PBEsol (partly with r²SCAN force constants) + T-matrix and Boltzmann transport run on cubic BN, zirconium at the boron position, defects of charge +1 at 1 × 10²⁰ cm⁻³, no scattering by free electrons or holes (remark: the same calculation in r2SCAN missed its lab check on dopants that give free carriers; the defect's scattering is probably a little low; from a small supercell, whose images affect the defect strongly) finished: average defect scattering rate of 3 THz phonons from the force-constant difference alone = 1.9 ns⁻¹, average defect scattering rate of 4 THz phonons from the force-constant difference alone = 7.2 ns⁻¹, average defect scattering rate of 6 THz phonons from the force-constant difference alone = 78 ns⁻¹, average defect scattering rate of 8 THz phonons from the force-constant difference alone = 510 ns⁻¹, average defect scattering rate of 12 THz phonons from the force-constant difference alone = 190 ns⁻¹, average defect scattering rate of 16 THz phonons from the force-constant difference alone = 130 ns⁻¹
r²SCAN + T-matrix and Boltzmann transport run on zinc-blende InP, iron at the indium position, neutral defect with 5 unpaired electrons, concentration 1 × 10²⁰ cm⁻³ (remark: this method missed its lab check; leaves out scattering by the defect's spin or reorientation) finished: average defect scattering rate of 0.5 THz phonons from the force-constant difference alone = 0.011 ns⁻¹, average defect scattering rate of 1 THz phonons from the force-constant difference alone = 0.28 ns⁻¹, average defect scattering rate of 1.5 THz phonons from the force-constant difference alone = 2.5 ns⁻¹, average defect scattering rate of 2 THz phonons from the force-constant difference alone = 20 ns⁻¹, average defect scattering rate of 3 THz phonons from the force-constant difference alone = 6.9 ns⁻¹
HSE06 (partly with r²SCAN force constants) + T-matrix and Boltzmann transport run on 4H-SiC [P63mc], Zn on C's site, 4H polytype, hexagonal (h) C site, charge +1, 3 unpaired electrons, no free-carrier scattering, 1e20 defects/cm³ (remark: the same calculation in r2SCAN missed its lab check on dopants that give free carriers; the defect's scattering is probably a little low; leaves out scattering by the defect's spin or reorientation; from a small supercell, whose images affect the defect strongly) finished: average defect scattering rate of 2 THz phonons from the force-constant difference alone = 0.28 ns⁻¹, average defect scattering rate of 3 THz phonons from the force-constant difference alone = 1.6 ns⁻¹, average defect scattering rate of 4 THz phonons from the force-constant difference alone = 6.7 ns⁻¹, average defect scattering rate of 6 THz phonons from the force-constant difference alone = 260 ns⁻¹, average defect scattering rate of 8 THz phonons from the force-constant difference alone = 130 ns⁻¹, average defect scattering rate of 12 THz phonons from the force-constant difference alone = 110 ns⁻¹
r²SCAN + T-matrix and Boltzmann transport run on wurtzite AlN [P6₃mc, No. 186], lead at the aluminum position, defects of charge +1 at 1 × 10²⁰ cm⁻³, no scattering by free electrons or holes (remark: this method missed its lab check on dopants that give free carriers; the defect's scattering is probably a little low) finished: average defect scattering rate of 2 THz phonons from the force-constant difference alone = 0.13 ns⁻¹, average defect scattering rate of 3 THz phonons from the force-constant difference alone = 0.86 ns⁻¹, average defect scattering rate of 4 THz phonons from the force-constant difference alone = 3.6 ns⁻¹, average defect scattering rate of 6 THz phonons from the force-constant difference alone = 57 ns⁻¹, average defect scattering rate of 8 THz phonons from the force-constant difference alone = 77 ns⁻¹, average defect scattering rate of 12 THz phonons from the force-constant difference alone = 29 ns⁻¹